We ran DFT-PBEsol on trigonal HgHfN2 [P3m1] and found that its direction-averaged hole mass mh (harmonic mean) is 0.216 mₑ. We ran PET-MAD-S 1.6 (machine-learned potential) on trigonal Mg3Cu2Zn2P4 [P-3m1] (uniaxial strain ∥ [11-20]: -2.4%) and found that its energy relative to the unstrained structure is 3.772 meV per atom and its σ (uniaxial, tension positive) is -3.123 GPa. We ran DFT-r2SCAN on orthorhombic Cu2CdSiTe4 [Ama2] and found that its cell length a is 8.577 angstrom, its cell length b is 8.629 angstrom, its cell length c is 12.16 angstrom, its crystal density is 5.743 g/cm^3 and its nearest-neighbor distance averaged over all atoms is 2.597 angstrom. In experiments on Cu2CdSiTe4 (stannite, I-42m), the density is 5.86 g/cm³ (300 K, X-ray). When monoclinic NbCo3NiAg [Cc] is calculated with DFT-PBEsol, the heat of formation is -0.05 eV per atom. When Ti2Ir7 [Fmmm] is calculated with DFT-PBEsol, the V/N is 15.0 A^3/atom. We ran HSE06+D3 on HfOI2 [R3m] (at 0.5 GPa) and found that its V/N is 23.5 A^3/atom. When monoclinic GaAlN2 [Cm] ((100) in-plane biaxial strain of +1.5%, no out-of-plane cell relaxation) is calculated with MACE-MPA-0 (machine-learned potential), the energy relative to the unstrained structure is 6.687 meV per atom and the mean in-plane stress (negative in compression) is 6.232 GPa. When orthorhombic LiSbS2 [Pnma] is calculated with r²SCAN+D3(BJ), the median optical excitation energy is 4.555 eV. When triclinic C4H10Br2CuN10 [P-1] (under 2 GPa) is calculated with r²SCAN+D3(BJ), the magnetic moment is 0.04 μB per atom. We ran rVV10 on trigonal GaSF [P3m1] and found that its V/N is 19.7 A^3/atom. When tetragonal TiFeAl [I4mm] is calculated with SevenNet-l3i5 (machine-learned potential) (remark: doubtful: it relaxed to a cell whose proportions differ from the given one's by over 8%), the bulk elastic modulus is 150 GPa. When tetragonal Co3CuAl4 [P4/mmm] is calculated with MACE-MPA-0 (machine-learned potential), the lowest ω_opt(Γ) (< 0 if imaginary) is 108.5 cm^-1. When tetragonal Au2CuP [P4/mmm] is calculated with RPA@r²SCAN, the heat of formation is 0.25 eV per atom. We ran DFT-PBEsol on monoclinic Rb2Al2As2O [C2/m] (remark: doubtful) and found that its direction-averaged hole mass mh (harmonic mean) is 0.441 mₑ. We ran r²SCAN+D3(BJ) on monoclinic C2H3AuClN [P21/m] (under 0.5 GPa) and found that its direction-averaged hole mass mh (harmonic mean) is 2.612 mₑ. When cubic barium bismuth oxide [Pm-3m] (under 1.5 GPa) is calculated with DFT-PBEsol, the cell length a is 4.345 angstrom, the crystal density is 7.981 g/cm^3 and the dilatation ΔV/V is -1.293 %. Experimentally, BaBiO3 (orthorhombic) at ambient pressure has a density of 7.88 g/cm³. We ran DFT (LDA) on hexagonal platinum ditelluride [P63/mmc] and found that its density of states within about 0.2 eV of the Fermi energy is 0.451 states/eV per atom. We ran MACE-MPA-0 (machine-learned potential) on triclinic MnAu2Ag6 [P-1] and found that its V/N is 17.7 A^3/atom. We ran M06-SX on tetragonal Ba4AsTe2I [I4/mmm] (in the Ba4SbTe2I lattice) and found that its calculated VBM–CBM gap is 1.51 eV. When tetragonal TlPbBr3 [I4/mcm] is calculated with DFT-PBEsol, the effective mass of electrons is 0.21 mₑ. When tetragonal In4MnPd5 [P4/mmm] is calculated with DFT-r2SCAN (remark: not the ground state), the elastic modulus C13 is 125.2 GPa, the elastic modulus C33 is 151.4 GPa, the elastic modulus C44 is 59.01 GPa, the largest on-site spin moment is 4.260 Bohr magnetons, the Poisson's ratio (Voigt–Reuss–Hill average) is 0.385 and the polycrystalline longitudinal elastic wave velocity vl is 4.172 km s⁻¹. We ran DFT-r2SCAN on O3-NaScO2 (shear strain of +2.25% between the [0001] and [1-100] directions) and found that its median optical excitation energy is 8.741 eV, its energy relative to the unstrained structure is 1.049 meV per atom and its shear component of the stress tensor is 1.311 GPa. When rhombohedral Ag2IrI6 [R-3] is calculated with rVV10, the V/N is 32.5 A^3/atom. We ran rMS-RPBEl on Ba2Ga3Al4Ge [P-4m2] and found that its density of states within about 0.2 eV of the Fermi energy is 0.217 states/eV per atom.